{"compound": "orthorhombic Ta2NbSi6(001) surface", "space_group": "C222, #21", "system": "19.7 Å film", "method": "LDA", "WF [eV]": 4.42}
{"compound": "roquesite (copper indium disulfide)", "system": "(110)-oriented surface, 3.9 Å film", "expt.": "CuInS2 (I-42d): ionisation energy = 5.05 eV", "method": "r²SCAN", "valence band maximum below the vacuum level [eV]": 5.55}